lithium niobium bismuth oxide (Li2NbBiO6) (space group R3), -2% equibiaxial strain in (0001); DFT-PBEsol; calculated band gap 1.57 eV